Crystal  System  Functional  Shortest N–Mo interatomic distance [Å]  net atomic charge of the N solute from Bader analysis [e]  Solute-induced expansion normal to the boundary (relative to the clean boundary) [Å]
N-doped Σ7 (321)[$\bar{1}$11] symmetric tilt grain boundary of bcc Mo  interstitial, 1.08 solute atoms/nm²  r2SCAN  2.05  -1.56  0.05